Computed values

Task: estimate the SG4 result for NbIrLi [P-62m] (on the lattice of NbIrZn) (remark: doubtful).
Answer: density of electronic states g(E) within roughly 0.2 eV on either side of the Fermi level 0.814 states/eV per atom

Q: What does AM05 give for PdNi<sub>2</sub>Ge<sub>4</sub> [R-3m] (+1.5% equibiaxial strain in (0001))?
A: The density of electronic states g(E) within roughly 0.2 eV on either side of the Fermi level is 0.349 states/eV per atom.

Q: What does PBEsol give for δ-AuSn [P63/mmc] (-1% uniaxial strain along [0001])?
A: The density of electronic states g(E) within roughly 0.2 eV on either side of the Fermi level is 0.327 states/eV per atom, the average electron speed at the Fermi level is 11.53 10⁵ m/s, the strain energy E<sub>s</sub> is 1.024 meV per atom and the uniaxial stress (tension positive) is -1.517 GPa.

Task: estimate the PBEsol result for V3Cr [Fm-3m] (on the lattice of V3Mo) (remark: doubtful).
Answer: density of electronic states g(E) within roughly 0.2 eV on either side of the Fermi level 1.568 states/eV per atom, average electron speed at the Fermi level 3.647 10⁵ m/s and maximum atom-resolved spin moment 0.000 μB

Task: estimate the r²SCAN+SOC result for BaMgAu2In2 [P-3m1].
Answer: density of electronic states g(E) within roughly 0.2 eV on either side of the Fermi level 0.418 states/eV per atom

Task: estimate the MS-PBEl result for ordered GdAs<sub>0.2</sub>Sb<sub>0.8</sub> [I4/mmm].
Answer: density of electronic states g(E) within roughly 0.2 eV on either side of the Fermi level 0.124 states/eV per atom, spin polarization near E<sub>F</sub> 32.12 % and maximum atom-resolved spin moment 6.864 μB

Task: estimate the r2SCAN result for PbSi<sub>3</sub>CGe<sub>3</sub> [Pmm2] (+1.2% equibiaxial strain in (100)).
Answer: density of electronic states g(E) within roughly 0.2 eV on either side of the Fermi level 0.012 states/eV per atom, strain energy E<sub>s</sub> 3.511 meV per atom and mean in-plane stress σ<sub>∥</sub> (positive = tensile) 2.251 GPa

Task: estimate the rMS-RPBEl result for NbW<sub>2</sub> [Cmme].
Answer: density of electronic states g(E) within roughly 0.2 eV on either side of the Fermi level 0.474 states/eV per atom

Task: estimate the r²SCAN+SOC result for HfPtAl [P6<sub>3</sub>/mmc].
Answer: density of electronic states g(E) within roughly 0.2 eV on either side of the Fermi level 0.731 states/eV per atom

Q: What does WC give for AgNbSe3 [Cmcm]?
A: The density of electronic states g(E) within roughly 0.2 eV on either side of the Fermi level is 0.117 states/eV per atom.

Task: estimate the optB86b-vdW result for Ti<sub>3</sub>Pd<sub>3</sub>GeSi<sub>2</sub> [P-62m].
Answer: density of electronic states g(E) within roughly 0.2 eV on either side of the Fermi level 0.570 states/eV per atom

Q: What does HSE06 give for TaMoCo<sub>6</sub> [P-6m2] (remark: doubtful: the run may have ended in a false, metastable or unconverged electronic or spin state)?
A: The density of electronic states g(E) within roughly 0.2 eV on either side of the Fermi level is 0.508 states/eV per atom.

Q: What does PBEsol give for Hf2S [P63/mmc] (-1.2% biaxial strain in the (10-10) plane) (remark: doubtful)?
A: The density of electronic states g(E) within roughly 0.2 eV on either side of the Fermi level is 0.416 states/eV per atom.

Q: What does mBEEF give for LaYRhGe [Amm2]?
A: The density of electronic states g(E) within roughly 0.2 eV on either side of the Fermi level is 0.613 states/eV per atom and the average electron speed at the Fermi level is 3.290 10⁵ m/s.

Task: estimate the LDA result for MgAgCu<sub>2</sub> [I-4m2].
Answer: density of electronic states g(E) within roughly 0.2 eV on either side of the Fermi level 0.300 states/eV per atom and average electron speed at the Fermi level 11.36 10⁵ m/s

Task: estimate the LDA result for VW2CN2 [C2] (at 10 GPa).
Answer: density of electronic states g(E) within roughly 0.2 eV on either side of the Fermi level 0.338 states/eV per atom